Simulation summary

transition-state theory on RPBE//r2SCAN+rVV10 run on 4H-SiC(0001̄) surface covered with H atoms, reaction Al(CH3)3(g) + H* → Al(CH3)2* + CH4(g) (exchange with a surface group; the two bonds swap partners) at a surface C atom, 0.98 nm² cell (remark: not checked against measurements) finished: log10 of the rate of crossing the barrier in s⁻¹ (from the gas at 1 Torr, per free site, 1100 °C) = -7.9, log10 of the rate of crossing the barrier in s⁻¹ (from the gas at 1 Torr, per free site, 1350 °C) = -6.7, log10 of the rate of crossing the barrier in s⁻¹ (from the gas at 1 Torr, per free site, 1600 °C) = -5.7
transition-state theory on r2SCAN+rVV10 run on β-Si₃N₄(0001) with 6.0 surface NH₂ and 6.0 surface NH species per square nanometre, reaction N-SiH2I* + NH3 → N-SiH2(NH2)* + HI (co-reactant's ligand exchange; following N-H* + SiH2I2 → N-SiH2I* + HI; the grafted Si is bonded to one NH of the surface), 1.50 nm² cell (remark: this method missed its lab check on barriers; the products lie above the transition state) finished: log10 of the rate of crossing the barrier in s⁻¹ (from the gas at 1 Torr, per free site, 100 °C) = 0.0, log10 of the rate of crossing the barrier in s⁻¹ (from the gas at 1 Torr, per free site, 200 °C) = 0.4, log10 of the rate of crossing the barrier in s⁻¹ (from the gas at 1 Torr, per free site, 300 °C) = 0.7, log10 of the rate of crossing the barrier in s⁻¹ (from the gas at 1 Torr, per free site, 400 °C) = 0.9, log10 of the rate constant of crossing the barrier in s⁻¹ (from the adsorbed state, 100 °C) = 5.8, log10 of the rate constant of crossing the barrier in s⁻¹ (from the adsorbed state, 200 °C) = 7.0